Simulation summary

Within r2SCAN, the (100) surface plane of UIr2Ge2 (P4/nmm) (4.1 Å thick film) (remark: not the ground state; doubtful: it includes the strain energy of another functional's geometry) is found to have a γ_surf of 1.28 J/m^2.
The (110) surface plane of Cs5H4Br (C2/m) (13.0 Å thick film) was studied in r2SCAN, where its γ_surf equals 0.22 J/m^2.
Within PET-OMat-S (machine-learned potential), the (10-10) surface plane of Ru5Ni (R32) (5.3 Å thick film) is found to have a γ_surf of 3.00 J/m^2.
The (10-10) surface plane of Sc2SiTe (R-3m) (5.7 Å thick film) was studied in LDA (remark: doubtful: it includes the strain energy of another functional's geometry), where its γ_surf equals 1.26 J/m^2.
Within HSE06, the (100) surface plane of LuHOSe (P2_1/m) (5.1 Å thick film) is found to have a γ_surf of 0.45 J/m^2.
The (110) surface plane of Mg3PdZn (C2/m) (8.7 Å thick film) was studied in MS-B86bl (remark: doubtful: it includes the strain energy of another functional's geometry), where its γ_surf equals 0.90 J/m^2.
Within rMS-RPBEl, the (001) surface plane of CaRu4Sn6 (I-42m) (4.9 Å thick film) (remark: doubtful: it includes the strain energy of another functional's geometry) is found to have a γ_surf of 1.37 J/m^2.
The (110) surface plane of MgZrPdCu (F-43m) (11.3 Å thick film) was studied in mBEEF (remark: doubtful: it includes the strain energy of another functional's geometry), where its γ_surf equals 1.40 J/m^2.
The (100) surface of MgY4Te5 (I4/m) (9.6 Å film) was studied in r2SCAN, where its γ_surf equals 0.49 J/m^2.
Within r²SCAN+SOC, the (110) surface plane of Sc5ZrRh4 (P4/mmm) (9.0 Å thick film) (remark: doubtful: it includes the strain energy of another functional's geometry) is found to have a γ_surf of 1.61 J/m^2.
Within HSE06, the (010) surface plane of Pb2CdS2Se (P1) (8.4 Å thick film) is found to have a γ_surf of 0.24 J/m^2.
Within PBEsol, the (11-20) surface plane of ScCuOS (R-3m) (3.6 Å thick film) is found to have a γ_surf of 0.80 J/m^2.